## a-SiO₂ with 4.1 surface OH sites per nm², band of the bend of OH bonded to Si (mixed with the motion of the slab's own bonds; the higher in wavenumber of 2 such; one mode per cell) at the reacting site before the step O-H* + SiMe3Cl → O-SiMe2Cl* + CH4, 1.5 nm² cell
GGA-PBEsol results
remark: such values missed their lab check in r2SCAN+rVV10; one small patch, and a learned potential made the glass; less sure, as it couples to atoms that were held
harmonic wavenumber: 852 cm-1

## otherwise H-passivated (110) surface of Si, band of the Si-H stretch of SiH bonded to Ge and two Si (one mode per cell) beside the reacting site before the step SiH4(g) → SiH3* + H* (at two bonded surface atoms (bare Ge and bare Ge)), 1.3 nm² cell
r2SCAN+rVV10 results
harmonic wavenumber: 2129 cm-1
anharmonic wavenumber (Morse estimate): 2048 cm-1
harmonic wavenumber with D in place of H: 1531 cm-1

## pristine Mo(110), band of the rock of CH3 bonded to C (mixed with the bend of CH bonded to two C and N; C-C stretch of CH3 bonded to C; the 2nd highest in wavenumber of 8 such; 4 modes per cell) at the reacting site after the step SiH3(NiPr2) → SiH3* + NiPr2*, 1.1 nm² cell
rev-vdW-DF2 results
remark: such values missed their lab check in r2SCAN+rVV10; the product may have lower forms
harmonic wavenumber (intensity-weighted mean): 1088 cm-1

## hydroxylated monoclinic HfO2(001), with 7.6 bridging OH per nm², loss peak (mostly the O-H stretch of hydrogen-bonded OH bonded to two Hf) in the infrared difference spectrum (after less before, reacting groups only, field normal to the surface, 20 cm-1 line width) of the step O-H* + MoO2Cl2 → O-MoO2Cl* + HCl, 1.1 nm² cell
r2SCAN+rVV10 results
remark: such values missed their lab check in r2SCAN+rVV10; the product may have lower forms
harmonic wavenumber: 3442 cm-1

## β-phase Si₃N₄ (10-10) surface with areal densities of 4.5 NH₂/nm² and 4.5 NH/nm², band of the Si-N stretch of NH2 bonded to Si (3 modes per cell), 1.3 nm² cell
rev-vdW-DF2 results
remark: such values missed their lab check in r2SCAN+rVV10
harmonic wavenumber (intensity-weighted mean): 841 cm-1

## GaN (gallium mononitride), S_N-V_Ga, charge -2, Cs symmetry, local vibrational mode: the 4th highest of 4, in a phonon gap
r²SCAN results
remark: its lab check passed, but had no case like this
harmonic wavenumber: 364 cm-1
harmonic wavenumber (³⁴S in place of ³²S at the defect's S): 359 cm-1